r2SCAN+rVV10 gives H2 adsorbed on a full inhibitor layer of methanesulfonic acid (bound by MeSO3H → CH3SO3* + ½ H2; 6.1 per nm²) on W (110), bare (1.48 nm² supercell) a dipole moment change per cell upon adsorption (positive end outward = positive) of -0.03 e Å, a work function change upon adsorption of 0.03 eV, a zero-point energy correction to the adsorption energy of 0.06 eV and a harmonic ΔS of adsorption at 250 °C and 1 bar of -71 J/(mol K).
harmonic transition-state theory on rev-vdW-DF2 gives O₂* dissociation to 2 O* on the Ru(0001) surface covered with 1.9 EtCp per nm² (surface cell area 1.59 nm²) (remark: this method missed its lab check on clean surfaces' barriers; no saddle, as the path falls straight to the products) a log10 of the site-normalized backward rate constant in s⁻¹ at unit coverages, 300 °C of -15.7.
r2SCAN molecular dynamics gives the carbon recoil atom in cubic C (No. 227) (primary knock-on atom with 4 bonds to C, given 46.9 eV of kinetic energy along [0.69 1 -0.38], 54° from head-on with a bonded neighbor, aimed 0.8 Å wide of the C atom 4.3 Å ahead, one 184-atom simulation at 0 K) an excess potential energy over the defect-free crystal at t = 2.46 fs of 6.97 eV, an excess potential energy over the defect-free crystal at t = 3.31 fs of 10.25 eV, an excess potential energy over the defect-free crystal at t = 5.11 fs of 16.09 eV, an excess potential energy over the defect-free crystal at t = 7.08 fs of 23.02 eV, an excess potential energy over the defect-free crystal at t = 10.61 fs of 27.84 eV and an excess potential energy over the defect-free crystal at t = 16.54 fs of 29.06 eV.
PBEsol ΔSCF on r2SCAN+rVV10 geometries predicts that an As atom (bonded to 3 H, and to Zn of the surface) of intact adsorbed AsH3 on bare non-crystalline InGaZnO₄ (at a coverage of 0.86/nm²) (remark: not checked against measurements; one small patch, and a learned potential made the glass) has an As 3d5/2 binding energy shift relative to As bonded to 3 H in gas-phase AsH₃ of 0.57 eV.
HSE06+rVV10 on r2SCAN+rVV10 geometries gives Ni single atom on freestanding 1H-MoS₂ (monolayer) with a 21.8° tilt grain boundary of 5-7 dislocation cores and S-S bonds (remark: not checked against measurements; leaving the opening costs more) a penetration barrier through the sheet from the most stable site of 1.45 eV.
B2GP-PLYP-D3(BJ)//ωB97X-D3(BJ) gives gaseous CoMe(CO)3 (name: tricarbonyl(methyl)cobalt) (remark: not checked against measurements; the double hybrid and the other functionals disagree; a ground state's spin is unsure; spin-contaminated) an EA_v of 0.15 eV and an electron affinity E(optimized neutral) − E(optimized anion) of 0.38 eV.
r2SCAN+rVV10 gives the etch step (*N)2(*NH)Si(NH2) + FNO(g) → (*N)2(*NH)SiF + NH2(NO)(g) (FNO replacing NH2) on β-Si3N4(0001) with 6.0 NH2 and 6.0 NH per nm² (1.50 nm² cell) (remark: this method missed its lab check on barriers; a lower path may exist) a barrier height measured from the adsorbed state of 0.74 eV, a saddle-point energy relative to the separated reactants of 0.31 eV and an E_a,rev (from the adsorbed products) of 2.44 eV.
HSE06 + transition-state theory with a kT/h prefactor predicts that an O vacancy near the interface of SiO2 on the polar faces of GaN (1.2 Å into the amorphous SiO2 from interface 1, the Ga face, (0001), of GaN against SiO2, total charge +1, reaction: H in the O vacancy → the vacancy + H on a nearby anion) (remark: one path at one site in one model; not checked against measurements) has a log10 of the forward rate constant (s⁻¹) from the ZPE-corrected barrier at 125 °C of -17.2 and a log10 of the forward rate constant (s⁻¹) from the ZPE-corrected barrier at 400 °C of -4.7.
r2SCAN+rVV10 predicts that the reaction Mg(PMe3)2* + 2 Cl* → Mg vacancy + MgCl2(PMe3)2(g) at a top Mg atom (originally bonded to 5 Cl) on MgCl₂ (101̄4) (1.56 nm² surface cell) (remark: not checked against measurements; a state may be metastable) has a desorption energy (E_des) of the etch product of 2.55 eV.
r²SCAN predicts that a Ru(0001)/a-Al₂O₃/Ru(0001) stack (interface #1) (remark: one small model of the interface) has a density per area of Ru–Al bonds joining the electrode to the oxide of 4.2 per nm², an average Ru-Al bond length at the electrode/oxide interface, from electrode to oxide of 2.70 angstrom, a density per area of Ru–O bonds joining the electrode to the oxide of 5.3 per nm² and an average Ru-O bond length at the electrode/oxide interface, from electrode to oxide of 2.10 angstrom.
HSE06 on r2SCAN+rVV10 geometries gives oxygen-substituted layered hexagonal Al₀.₇₅Sc₀.₂₅N, held flat, with O on 12.5% of anion sites and charge-compensating vacancies on 4.17% of cation sites (unstressed, disorder represented by a single Al₃₄Sc₁₂N₄₂O₆ quasirandom cell) (remark: not checked against measurements) a VBO vs. wurtzite phase, anion-site alignment of 0.44 eV and a shift of the conduction band minimum from its wurtzite-phase value, referenced to the anions of -0.29 eV.
LAK + Boltzmann transport with a constant mean free path predicts that rhombohedral Nb₆Zn₇ (No. 166) (geometry optimized at the r²SCAN level) (remark: the same calculation in r2SCAN missed its lab check) has an apparent carrier concentration from the magnitude of the mean Hall coefficient at 295 K of 1.33 ×10²² cm⁻³ and a Hall-effect mobility at 295 K per nm of carrier mean free path of 1.46 cm² V⁻¹ s⁻¹.